Computed values

Within optB88-vdW//r2SCAN+rVV10, the reaction Hf(MeCp)2Me(OMe) → C14H19HfO* + H* (by C-H scission; Hf(MeCp)2Me(OMe) = methoxo(methyl)bis(methylcyclopentadienyl)hafnium) at a full inhibitor layer of aniline (bound by aniline → C6H6N* + ½ H2; 1.9 per nm²), less one molecule per cell, on clean ruthenium (0001) surface (cell footprint 1.57 nm²) (remark: not checked against measurements; other bonds change too) is found to have a reaction energy with the products still adsorbed, referenced to the separated reactants of -1.94 eV.